First-principles data

Formula; Space group; Theory; Result
CaCoAgGe; P4/nmm, tetragonal; r2SCAN meta-GGA; "reflectance (450 nm) 40 %; reflectance (550 nm) 47 %; reflectance (633 nm) 53 %; reflectance (650 nm) 54 %"
LiY3SiS7; P63, hexagonal; r2SCAN meta-GGA; volume 20.0 Å³/atom